DFT results

We ran HSE on TaPd2 in Immm, #71 (-1.5% biaxial strain in the (100) plane) and found that its lowest optical phonon at the zone centre (negative if imaginary) is 123.5 cm⁻¹.
When GeSi7 in Cm (-0.8% biaxial strain in the (001) plane) is calculated with LC-ωPBE, the lowest optical phonon at the zone centre (negative if imaginary) is 108.4 cm⁻¹.
When K2SrIn in P4/mmm is calculated with GGA-PBEsol, the lowest optical phonon at the zone centre (negative if imaginary) is 31.89 cm⁻¹.
We ran PET-OMat-S (machine-learned potential) on YNi2Al in P4/mmm, #123 and found that its lowest optical phonon at the zone centre (negative if imaginary) is 120.8 cm⁻¹.
We ran PET-OMat-S (machine-learned potential) on vanadium tetraphosphide in C2/c, #15 (-0.8% biaxial strain in the (100) plane) and found that its lowest optical phonon at the zone centre (negative if imaginary) is 94.15 cm⁻¹.
We ran rVV10 on SnZnSe2 in P6_3mc, #186 and found that its lowest optical phonon at the zone centre (negative if imaginary) is 20.71 cm⁻¹.
When Ba3Zn3AsP2H3 in R3 is calculated with GGA-PBEsol, the lowest optical phonon at the zone centre (negative if imaginary) is 77.13 cm⁻¹, the mean electronic relative permittivity is 10.71 and the long-wavelength refractive index (mean over directions) is 3.273.
We ran HSE on B2NP in P3m1, #156 and found that its lowest optical phonon at the zone centre (negative if imaginary) is 288.4 cm⁻¹.